DFT results

Formula, Symmetry, Case, Theory, Remark, Result
K(H2SO4)(HSO4), P21/c, "(011) surface, ending in 2 O over H, from the bulk band edges", HSE06 hybrid DFT, -, electron affinity 1.1 eV
RbGaCr2O8, C2/m, substitutional magnesium impurity at the gallium site (MgGa), r²SCAN with HSE06 band edges, further charges may be stable, "PL FWHM (300 K, electron capture, initial charge 0) 0.53 eV"